Calculated properties

We ran DFT-r2SCAN on LiNNi (space group Pmc2_1) and found that its formation energy is -0.11 eV atom⁻¹.

We ran DFT-r2SCAN on Ni2Sb2Y (space group P4/nmm) and found that its unscreened plasma energy of the conduction electrons is 3.92 eV, its unscreened plasma energy (minimum over polarisation directions) is 3.55 eV, its lowest volume plasmon energy E_p is 16.17 eV, its solar absorptance at zero transmittance is 44 %, its T_vis of a 10 nm film is 26 % and its width of the energy range where the principal components of Re ε differ in sign is 0.00 eV.

We ran DFT-r2SCAN on Ba2BiO6Y (space group R-3) and found that its shortest Bi–O bond length is 2.10 Å, its shortest Y–O bond length is 2.23 Å and its shortest Ba–O bond length is 2.78 Å.

When AgAl7Ca2 (space group P4mm) is calculated with DFT-r2SCAN, the Ag 4d electron count per atom (filled states) is 9.7, the barycentre of the filled part of the Ag 4d band referenced to the Fermi energy is -5.82 eV, the Al 3p electron count per atom (filled states) is 2.4 and the barycentre of the filled part of the Al 3p band referenced to the Fermi energy is -3.19 eV.

We ran r2SCAN+rVV10 on AgTa4Te8 (space group R-3m) and found that its volume per atom is 27.7 Å³ per atom.

When NaBaPt2Pb4 (space group Amm2) is calculated with DFT-r2SCAN, the volume per atom is 27.1 Å³ per atom.

When CaMgSn (space group P4/nmm) is calculated with DFT-r2SCAN, the Mg quadrupolar coupling magnitude is 1.36 MHz, the position of the highest-frequency peak in the magnesium NQR spectrum is 0.408 MHz, the tin electric field gradient (V_zz) is 5.54 ×10²¹ V/m² and the Sn quadrupolar asymmetry parameter η_Q is 0.00.

We ran DFT-r2SCAN on AlFe3 (space group P2/m) and found that its unscreened plasma energy of the conduction electrons is 5.68 eV, its unscreened plasma energy (minimum over polarisation directions) is 5.41 eV, its lowest volume plasmon energy E_p is 16.88 eV, its localized surface plasmon resonance quality factor −ε_1/ε_2 at 633 nm is 0.20, its solar absorptance at zero transmittance is 38 % and its T_vis of a 10 nm film is 25 %.

When Hf2TiPd4Sb4 (space group I-42m) is calculated with r2SCAN + SOC, the VB spin splitting is 1 meV, the VB spin-splitting coefficient α is 0.08 eV Å, the conduction-band spin splitting is 18 meV and the k-linear conduction-band spin-splitting coefficient is 0.36 eV Å.

When FeIr2Ni5 (space group Pbam) is calculated with DFT-r2SCAN, the iron electric field gradient (V_zz) is 3.61 ×10²¹ V/m² and the Fe quadrupolar asymmetry parameter η_Q is 0.20.

When scheelite-type AsNdO4 is calculated with DFT-r2SCAN, the O quadrupolar coupling magnitude is 8.32 MHz and the position of the highest-frequency peak in the oxygen NQR spectrum is 2.47 MHz.

We ran DFT-r2SCAN on BaMg4Ag2Au (space group R-3m) and found that its real part ε_1 of the complex permittivity for 633 nm light is -15 and its imaginary part of the dielectric function at 633 nm is 18.

When AsCuF7 (space group Imma) is calculated with DFT-HSE06, the calculated E_g is 4.98 eV.

When MnSe8Ti4 (space group C2/m) is calculated with DFT-r2SCAN, the bulk modulus B_0 is 46 GPa.

When CoFe3Sc2 (space group P6_3/mmc) is calculated with DFT-r2SCAN, the interband imaginary permittivity ε″ at 0.5 eV is 48, the interband imaginary permittivity ε″ at 0.75 eV is 63, the interband imaginary permittivity ε″ at 1 eV is 42, the interband imaginary permittivity ε″ at 1.25 eV is 39, the interband imaginary permittivity ε″ at 1.5 eV is 34 and the interband imaginary permittivity ε″ at 2 eV is 18.

When Au4La2MgSn (space group P-3m1) is calculated with DFT-r2SCAN, the reflectance at 450 nm is 46 %, the reflectance at 550 nm is 55 %, the reflectance at 633 nm is 55 % and the reflectance at 650 nm is 55 %.

We ran DFT-r2SCAN on TiNiRhPt (space group Pmmm) and found that its magnitude of the Ni spin magnetic moment with spin-orbit coupling is 0.58 Bohr magnetons, its magnitude of the Rh spin magnetic moment with spin-orbit coupling is 0.24 Bohr magnetons and its net μ_spin (SOC) is 0.68 μB per formula unit.

When Ba2H2O3 (space group C2/m) is calculated with DFT-r2SCAN, the volume per atom is 15.3 Å³ per atom.

When C10H11BrN3O3Re (space group P-1) is calculated with r2SCAN+rVV10, the m_e* is 5.50 m0.

When MgAl2I8 (space group C2/m) is calculated with r2SCAN+rVV10 shifted to the HSE06 gap, the zero-frequency electronic refractive index is 2.00, the electronic contribution to the dielectric constant is 4.00, the refractive index at 589 nm is 2.07, the optical birefringence (λ → ∞) is 0.064, the optical birefringence at 589 nm is 0.074 and the ν_d is 22.

When Al2Ta3 (space group P4_132) is calculated with DFT-r2SCAN, the Ta 5d electron count per atom (filled states) is 4.1, the barycentre of the filled part of the Ta 5d band referenced to the Fermi energy is -1.99 eV, the Al 3p electron count per atom (filled states) is 2.4 and the barycentre of the filled part of the Al 3p band referenced to the Fermi energy is -3.46 eV.

We ran DFT-r2SCAN on CrSb2Zr6 (space group P-62m) and found that its plasma frequency ω_p is 2.18 eV, its Fermi velocity v_F (rms) is 2.33 ×10⁵ m/s, its bulk resistivity × electron mean free path is 25.9 ×10⁻¹⁶ Ω m², its minimum unscreened plasma frequency is 1.41 eV, its largest principal value of ω_p is 3.20 eV and its ρ_0λ along the best axis is 12.5 ×10⁻¹⁶ Ω m².

When F8H11N (space group P2_1/c) is calculated with r2SCAN+rVV10, the mean Bader atomic volume of nitrogen is 14.3 Å³, the mean Bader atomic volume of hydrogen is 1.5 Å³ and the mean Bader atomic volume of fluorine is 16.9 Å³.

When BLaS3 (space group P2_1/m) is calculated with r2SCAN + SOC, the VB spin splitting is 0.00 meV, the VB spin-splitting coefficient α is 0.00 eV Å, the conduction-band spin splitting is 0.00 meV and the k-linear conduction-band spin-splitting coefficient is 0.00 eV Å.